First-principles data

ωB97X-D3(BJ) run on the transition state of the gas-phase protolysis SiHCl2OH + H2O → SiCl2(OH)2 + H2, singlet path finished: H–H bond-forming distance = 1.13 Å, Mayer bond index of the incipient H–H bond = 0.36
ωB97X-D3(BJ) run on reactant complex of the gas-phase protolysis TaH3Cp2 + HI → TaH2Cp2I + H2, total electron spin 0 finished: internuclear distance R(H–H) of the bond created by the reaction = 1.41 Å, Mayer bond index for the H-H bond formed by the reaction = 0.12
ωB97X-D3(BJ) run on transition state of the gas-phase protolysis TaH3Cp2 + CH3C(O)OH → TaH2(CH3C(O)O)Cp2 + H2, singlet pathway finished: H–H bond-forming distance = 1.05 Å, Mayer bond index of the incipient H–H bond = 0.35
ωB97X-D3(BJ) run on vapor-phase conversion of MoI4 into MoH2I4 via H2 oxidative addition finished: H–H distance of the broken bond in the product = 1.47 Å, Mayer index of the scissile H–H bond after cleavage, in the product = 0.07, length of the newly formed Mo–H bond in the product = 1.63 Å, product Mayer bond order for the newly created Mo–H bond = 0.83, Mo Hirshfeld charge (product) = 0.35 e